{"compound": "ullmannite-type PdSbTe", "system": "neutral V_Sb center, antimony-rich environment", "method": "r2SCAN", "formation enthalpy [eV]": 1.3}
{"compound": "indium zirconium nitride InZr4N3", "space_group": "P63/mmc", "system": "neutral V_N center, nitrogen-rich environment", "method": "r2SCAN", "formation enthalpy [eV]": 3.8}